Calculated properties

[DD-r2SCANH] AlLiNa2F6 (space group Fm-3m): theoretical band gap = 13.53 eV
[DFT-HSE06] TiThO4 (space group I41/a): theoretical band gap = 5.46 eV
[DFT-HSE06] CaYSnN3 (space group P3m1): theoretical band gap = 2.69 eV
[HSE06 with spin-orbit coupling] half-Heusler SnInLi (space group F-43m): theoretical band gap = 0.00 eV
[r2SCAN+rVV10] Si4Sb (space group R-3m): theoretical band gap = 0.55 eV
[DFT-HSE06] SnPdScK (space group F-43m): theoretical band gap = 0.63 eV
[DD-r2SCANH with spin-orbit coupling] BaCdC2O6 (space group R-3c): theoretical band gap = 7.71 eV
[an optimally tuned hybrid] Na2H2S3O10F2 (space group C2): theoretical band gap = 11.04 eV
[DFT-PBE] Be2Li8Rb2O7 (space group Cm): theoretical band gap = 3.40 eV
[DFT-HSE06] UNaN2 (space group R-3m): theoretical band gap = 2.58 eV
[an optimally tuned hybrid] calcium carbonate (space group P212121): theoretical band gap = 9.76 eV
[DFT-r2SCAN] WNa3N3 (space group Aem2): theoretical band gap = 2.30 eV